Calculated properties

Task: estimate the r²SCAN result for MnNi5Zn4 in P4/mmm.
Answer: theoretical E_gap 0.00 eV

Q: What does r²SCAN give for RhRuY in Imma?
A: The theoretical E_gap is 0.00 eV.

Task: estimate the HSE result for SmBiO4 in C2/c (remark: 4f levels left out).
Answer: theoretical E_gap 2.26 eV

Task: estimate the HSE result for Mg2LiAtO6 in R3.
Answer: theoretical E_gap 2.94 eV

Q: What does r2SCAN+rVV10 give for LaAgKCl5 in C2/c?
A: The theoretical E_gap is 4.04 eV.

Q: What does HSE give for NaInI4 in P21/c?
A: The theoretical E_gap is 3.27 eV.

Task: estimate the HSE result for Ni2Sb3As in Pm.
Answer: theoretical E_gap 0.00 eV

Q: What does GW (G0W0@r2SCAN) give for Al2Ag2Te3Se in C2?
A: The theoretical E_gap is 2.29 eV.

Measurements on FeSi2 (β, Cmce) find a band gap of 0.85 eV (direct, approximate).
Q: What does r²SCAN give for fluorite-type iron disilicide?
A: The theoretical E_gap is 0.00 eV.

Q: What does HSE give for C14H10Ag2N2O9 in C2/c?
A: The theoretical E_gap is 3.34 eV.

Q: What does HSE give for Be4Te3Se in P-4m2?
A: The theoretical E_gap is 2.62 eV.

Task: estimate the HSE result for MgAg2GeS4 in I-4.
Answer: theoretical E_gap 2.43 eV